A Sn dopant on a Ge site in tetragonal GeSiO4 (space group P-421m) (1 out of 4) was studied in r2SCAN, where its cell parameter a equals 4.345 Å, its unit-cell parameter c equals 5.649 Å, its average bond length at the dopant site (6 nearest neighbors) equals 1.999 Å and its ΔV_atom/V_atom equals 3.964 %.